{"compound": "amorphous In-Ga-Zn oxide (In:Ga:Zn = 4:2:3)", "system": "O atom (bonded to 3 In and 1 Zn; 3.92 Å from the defect) at interstitial H (charge +1; as a hydroxyl; nearest metals Ga at 2.5 Å, In at 2.5 Å, In at 2.6 Å, Ga at 2.7 Å and In at 2.8 Å)", "method": "LAK on r2SCAN geometries", "remark": "such values missed their lab check; a learned potential made the glass", "¹⁷O quadrupole coupling C_Q (eQV_zz/h) [MHz]": 1.86}
{"compound": "amorphous InGaZnO4", "system": "O atom (bonded to 1 Ga and 2 Zn; 2.13 Å from the defect) at interstitial H (charge -1; as a hydroxyl; nearest metals Zn at 2.4 Å, Zn at 2.6 Å, In at 2.8 Å, In at 2.8 Å and In at 2.9 Å)", "method": "HSE06 on r2SCAN geometries", "remark": "such values missed their lab check; a learned potential made the glass; it may ionize in a larger cell; metals trap two of the electrons, and in HSE06 such forms are almost never as stable as charge +1", "¹⁷O quadrupole coupling C_Q (eQV_zz/h) [MHz]": 5.11}
{"compound": "amorphous indium zinc oxide with an atomic In:Zn ratio of 1:1", "system": "O atom (bonded to 3 In and 1 Zn; 3.45 Å from the defect) at an O vacancy holding one H (charge +1; as H on metal; the missing O was bonded to 4 In; nearest metals In at 2.1 Å, In at 2.2 Å, In at 2.8 Å, Zn at 3.2 Å and In at 3.2 Å)", "method": "r²SCAN", "remark": "such values missed their lab check; a learned potential made the glass; includes a lasting rearrangement of the glass", "¹⁷O quadrupole coupling C_Q (eQV_zz/h) [MHz]": 3.98, "electric-field-gradient (EFG) asymmetry η": 0.14}
{"compound": "a-In–Ga–Zn–O with cation ratio In:Ga:Zn = 1:1:4", "system": "O atom (bonded to 4 Zn at 1.92 to 2.03 Å), defect-free, quenched sample 2", "method": "r²SCAN", "remark": "such values missed their lab check; a learned potential made the glass", "¹⁷O quadrupole coupling C_Q (eQV_zz/h) [MHz]": 1.89, "electric-field-gradient (EFG) asymmetry η": 0.67}
{"compound": "a-In–Ga–Zn–O with cation ratio In:Ga:Zn = 1:1:2", "system": "O atom (bonded to 1 In, 2 Ga and 1 Zn at 1.85 to 2.31 Å), defect-free, quenched sample 3", "method": "HSE06 on r2SCAN geometries", "remark": "such values missed their lab check; a learned potential made the glass", "¹⁷O quadrupole coupling C_Q (eQV_zz/h) [MHz]": 3.42}
{"compound": "a-In–Ga–Zn–O with cation ratio In:Ga:Zn = 2:1:1", "system": "O atom (bonded to 4 In; 3.08 Å from the defect) at an O vacancy holding two H (charge +2; as one H on metal and a hydroxyl; the missing O was bonded to 3 In and 1 Zn; nearest metals Zn at 1.8 Å, In at 2.1 Å, In at 2.4 Å, In at 2.4 Å and Ga at 3.8 Å)", "method": "LAK on r2SCAN geometries", "remark": "such values missed their lab check; a learned potential made the glass", "¹⁷O quadrupole coupling C_Q (eQV_zz/h) [MHz]": -2.63}
{"compound": "a-In–Ga–Zn–O with cation ratio In:Ga:Zn = 4:1:1", "system": "O atom (bonded to 2 In and 1 Ga; to 3 In and 1 Ga without the defect; 3.48 Å from the defect) at an O vacancy (charge +2; the missing O was bonded to 2 In and 2 Zn; nearest metals In at 2.0 Å, Zn at 2.4 Å, In at 2.7 Å, Zn at 2.8 Å and In at 3.4 Å)", "method": "r²SCAN", "remark": "such values missed their lab check; a learned potential made the glass; includes a lasting rearrangement of the glass", "¹⁷O quadrupole coupling C_Q (eQV_zz/h) [MHz]": 5.39, "electric-field-gradient (EFG) asymmetry η": 0.51}
{"compound": "a-In–Ga–Zn–O with cation ratio In:Ga:Zn = 3:1:1", "system": "O atom (bonded to 3 In at 2.02 to 2.09 Å), defect-free, quenched sample 4", "method": "HSE06 on r2SCAN geometries", "remark": "such values missed their lab check; a learned potential made the glass", "¹⁷O quadrupole coupling C_Q (eQV_zz/h) [MHz]": 4.39}
{"compound": "amorphous Ga2O3", "system": "O atom (bonded to 3 Ga; 3.02 Å from the defect) at an O vacancy (charge +2; the missing O was bonded to 3 Ga; nearest metals Ga at 2.2 Å, Ga at 2.4 Å, Ga at 2.7 Å, Ga at 3.4 Å and Ga at 3.5 Å)", "method": "LAK on r2SCAN geometries", "remark": "such values missed their lab check; a learned potential made the glass", "¹⁷O quadrupole coupling C_Q (eQV_zz/h) [MHz]": 4.64}
{"compound": "amorphous In-Ga oxide (In:Ga = 3:1)", "system": "O atom (bonded to 2 In and 1 Ga; to 3 In and 1 Ga without the defect; 2.47 Å from the defect) at an O vacancy (charge +2; the missing O was bonded to 2 In and 1 Ga; nearest metals In at 2.1 Å, Ga at 2.4 Å, In at 2.8 Å, In at 3.1 Å and In at 3.5 Å)", "method": "r²SCAN", "remark": "such values missed their lab check; a learned potential made the glass; includes a lasting rearrangement of the glass", "¹⁷O quadrupole coupling C_Q (eQV_zz/h) [MHz]": 5.47, "electric-field-gradient (EFG) asymmetry η": 0.57}
{"compound": "a-In–Ga–Zn–O with cation ratio In:Ga:Zn = 2:3:1", "system": "O atom (bonded to 2 In, 1 Ga and 1 Zn at 1.98 to 2.27 Å), defect-free, quenched sample 2", "method": "HSE06 on r2SCAN geometries", "remark": "such values missed their lab check; a learned potential made the glass", "¹⁷O quadrupole coupling C_Q (eQV_zz/h) [MHz]": 2.23}
{"compound": "amorphous indium gallium oxide with an atomic In:Ga ratio of 1:2", "system": "O atom (bonded to 1 In and 3 Ga at 1.86 to 2.16 Å), defect-free, quenched sample 1", "method": "r2SCAN with semicore states", "remark": "such values missed their lab check; a learned potential made the glass", "¹⁷O quadrupole coupling C_Q (eQV_zz/h) [MHz]": 2.64}
{"compound": "amorphous indium gallium oxide with an atomic In:Ga ratio of 1:1", "system": "O atom (bonded to 1 In and 2 Ga at 1.81 to 2.10 Å), defect-free, quenched sample 3", "method": "r²SCAN", "remark": "such values missed their lab check; a learned potential made the glass; the sign means little, as η is near 1", "¹⁷O quadrupole coupling C_Q (eQV_zz/h) [MHz]": 3.18, "electric-field-gradient (EFG) asymmetry η": 0.95}
{"compound": "amorphous gallium zinc oxide with an atomic Ga:Zn ratio of 2:1", "system": "O atom (bonded to 2 Ga and 1 Zn; 3.40 Å from the defect) at an O vacancy holding two H (charge 0; as two H on metals; the missing O was bonded to 3 Ga; nearest metals Ga at 1.9 Å, Ga at 2.0 Å, Ga at 2.4 Å, Ga at 3.3 Å and Ga at 3.4 Å)", "method": "LAK on r2SCAN geometries", "remark": "such values missed their lab check; a learned potential made the glass", "¹⁷O quadrupole coupling C_Q (eQV_zz/h) [MHz]": 5.95}
{"compound": "a-In–Ga–Zn–O with cation ratio In:Ga:Zn = 10:1:1", "system": "O atom (bonded to 2 In and 1 Ga; 3.18 Å from the defect) at an O vacancy (charge +2; the missing O was bonded to 3 In; nearest metals In at 2.3 Å, In at 2.5 Å, In at 3.0 Å, In at 3.2 Å and In at 3.5 Å)", "method": "HSE06 on r2SCAN geometries", "remark": "such values missed their lab check; a learned potential made the glass", "¹⁷O quadrupole coupling C_Q (eQV_zz/h) [MHz]": 5.51}
{"compound": "a-In–Ga–Zn–O with cation ratio In:Ga:Zn = 5:1:6", "system": "O atom (bonded to 1 In and 2 Zn; 3.68 Å from the defect) at interstitial H (charge +1; as a hydroxyl; nearest metals Zn at 2.5 Å, In at 2.6 Å, In at 2.7 Å, In at 3.1 Å and Ga at 3.2 Å)", "method": "LAK on r2SCAN geometries", "remark": "such values missed their lab check; a learned potential made the glass", "¹⁷O quadrupole coupling C_Q (eQV_zz/h) [MHz]": 4.35}
{"compound": "a-In–Ga–Zn–O with cation ratio In:Ga:Zn = 2:2:1", "system": "O atom (bonded to 2 Ga and 1 Zn at 1.84 to 2.00 Å), defect-free, quenched sample 3", "method": "r2SCAN with semicore states", "remark": "such values missed their lab check; a learned potential made the glass", "¹⁷O quadrupole coupling C_Q (eQV_zz/h) [MHz]": 4.18}
{"compound": "amorphous indium zinc oxide with an atomic In:Zn ratio of 1:3", "system": "O atom (bonded to 1 In and 3 Zn; 2.88 Å from the defect) at interstitial H (charge -1; as H on metal; nearest metals In at 2.0 Å, In at 2.1 Å, Zn at 2.4 Å, Zn at 2.6 Å and Zn at 2.7 Å)", "method": "HSE06 on r2SCAN geometries", "remark": "such values missed their lab check; a learned potential made the glass; usually not the lowest form at this charge", "¹⁷O quadrupole coupling C_Q (eQV_zz/h) [MHz]": -2.74}
{"compound": "a-In–Ga–Zn–O with cation ratio In:Ga:Zn = 1:2:1", "system": "O atom (bonded to 1 In and 2 Ga; 3.95 Å from the defect) at an O vacancy holding two H (charge 0; as two H on metals; the missing O was bonded to 1 Ga and 3 Zn; nearest metals Zn at 1.7 Å, Zn at 1.9 Å, Zn at 1.9 Å, Ga at 2.4 Å and In at 3.5 Å)", "method": "LAK on r2SCAN geometries", "remark": "such values missed their lab check; a learned potential made the glass; includes a lasting rearrangement of the glass", "¹⁷O quadrupole coupling C_Q (eQV_zz/h) [MHz]": 5.84}
{"compound": "amorphous indium zinc oxide with an atomic In:Zn ratio of 5:1", "system": "O atom (bonded to 4 In; 2.77 Å from the defect) at interstitial H (charge +1; as a hydroxyl; nearest metals In at 2.5 Å, In at 2.7 Å, In at 2.8 Å, In at 2.8 Å and In at 2.9 Å)", "method": "r²SCAN", "remark": "such values missed their lab check; a learned potential made the glass", "¹⁷O quadrupole coupling C_Q (eQV_zz/h) [MHz]": -2.03, "electric-field-gradient (EFG) asymmetry η": 0.59}
{"compound": "a-In–Ga–Zn–O with cation ratio In:Ga:Zn = 1:3:6", "system": "O atom (bonded to 1 Ga and 3 Zn; 3.58 Å from the defect) at an O vacancy (charge +2; the missing O was bonded to 1 In and 2 Zn; nearest metals In at 2.3 Å, Zn at 2.6 Å, Zn at 2.9 Å, Zn at 2.9 Å and Zn at 3.1 Å)", "method": "HSE06 on r2SCAN geometries", "remark": "such values missed their lab check; a learned potential made the glass", "¹⁷O quadrupole coupling C_Q (eQV_zz/h) [MHz]": -2.37}
{"compound": "amorphous In-Zn oxide (In:Zn = 2:1)", "system": "O atom (bonded to 4 In; 3.04 Å from the defect) (the lower in coupling of 2 such) at an O vacancy holding two H (charge +2; as one H on metal and a hydroxyl; the missing O was bonded to 4 In; nearest metals In at 2.1 Å, In at 2.2 Å, In at 2.7 Å, In at 3.1 Å and In at 3.5 Å)", "method": "HSE06 on r2SCAN geometries", "remark": "such values missed their lab check; a learned potential made the glass", "¹⁷O quadrupole coupling C_Q (eQV_zz/h) [MHz]": -2.49}
{"compound": "amorphous gallium zinc oxide with an atomic Ga:Zn ratio of 1:2", "system": "O atom (bonded to 1 Ga and 3 Zn; 3.01 Å from the defect) at interstitial H (charge -1; as a hydroxyl; nearest metals Zn at 2.5 Å, Zn at 2.7 Å, Zn at 2.8 Å, Ga at 2.9 Å and Ga at 3.0 Å)", "method": "r²SCAN", "remark": "such values missed their lab check; a learned potential made the glass; it may ionize in a larger cell; metals trap two of the electrons, and in HSE06 such forms are almost never as stable as charge +1", "¹⁷O quadrupole coupling C_Q (eQV_zz/h) [MHz]": -1.74, "electric-field-gradient (EFG) asymmetry η": 0.86}
{"compound": "amorphous In-Ga-Zn oxide (In:Ga:Zn = 1:3:2)", "system": "O atom (bonded to 2 Ga and 1 Zn at 1.84 to 1.95 Å), defect-free, quenched sample 1", "method": "HSE06 on r2SCAN geometries", "remark": "such values missed their lab check; a learned potential made the glass", "¹⁷O quadrupole coupling C_Q (eQV_zz/h) [MHz]": -2.83}